{"formula": "RbScO2", "sg": "P4/nmm", "xc": "PBEsol", "elastic Debye temperature [K]": 346.8}
{"formula": "BaYAgSSe2", "sg": "Cmcm", "xc": "PBEsol", "calculated band gap [eV]": 1.19}
{"formula": "PbCl2F", "sg": "I4/mmm", "xc": "rev-vdW-DF2", "remark": "doubtful: it includes the strain energy of another functional's geometry", "formation energy [eV per atom]": -1.29}
{"formula": "Zn2Ga2O5", "sg": "R3m", "xc": "r2SCAN+D3(BJ)", "volume [Å³ per atom]": 10.8}
{"formula": "La2Rh", "sg": "P-3m1", "xc": "PBEsol", "elastic Debye temperature [K]": 143.6}
{"formula": "PtNiAl2", "sg": "Fm-3m", "xc": "PBEsol", "lowest optical phonon at the zone centre (negative if imaginary) [cm⁻¹]": 120.8, "electron-phonon coupling constant λ": 0.571, "electrons' mean free path at 300 K [nm]": 12.99}
{"formula": "Li4NCl", "sg": "R-3m", "case": "-1% biaxial strain in the (0001) plane", "xc": "WC", "calculated band gap [eV]": 1.68}
{"formula": "PdAu3", "sg": "Pmm2", "xc": "PBEsol", "remark": "doubtful", "density of states within about 0.2 eV of the Fermi level [states/eV per atom]": 0.375, "mean Fermi velocity [10⁵ m/s]": 7.988}
{"formula": "MoNiGe2", "sg": "P4mm", "case": "in the MoNiCu2 lattice", "xc": "PBEsol", "remark": "doubtful: the average over energy may be far from the value at the Fermi level itself, and can even change the other way", "density of states within about 0.2 eV of the Fermi level [states/eV per atom]": 0.541}
{"formula": "Na2TiF6", "sg": "P-62m", "xc": "HSE06", "calculated smallest direct gap [eV]": 6.044}
{"formula": "BeMgCd2Te4", "sg": "P-42m", "case": "-0.8% equibiaxial strain in (001)", "xc": "DD-r2SCANH", "calculated band gap [eV]": 2.74}
{"formula": "Ta4Cr3RuN4", "sg": "I4mm", "xc": "PBEsol", "shear modulus (Hill average) [GPa]": 179.4, "Young's modulus (Hill average) [GPa]": 454.7, "highest zone-centre vibration of the computed cell [cm⁻¹]": 626.1, "energy of mixing from TaCrN and TaRuN in the P4/nmm structure [meV/atom]": 5.439, "Poisson's ratio (Hill average)": 0.267, "longitudinal speed of sound in a polycrystal [km/s]": 6.604}
{"formula": "chalcopyrite ZnGeAs2", "case": "at p = 2 GPa", "xc": "GW (G0W0 from HSE06)", "calculated smallest direct gap [eV]": 1.537, "observed": "ZnGeAs2 (I-42d) at ambient pressure: band gap = 1.15 eV"}
{"formula": "Ag2Al", "sg": "C2/c", "xc": "LDA", "density of states within about 0.2 eV of the Fermi level [states/eV per atom]": 0.303}
{"formula": "GeCl4", "sg": "I-42m", "xc": "DD-r2SCANH", "calculated smallest direct gap [eV]": 8.529}
{"formula": "Ge2Se3S", "sg": "Fmm2", "xc": "HSE06", "volume [Å³ per atom]": 22.3}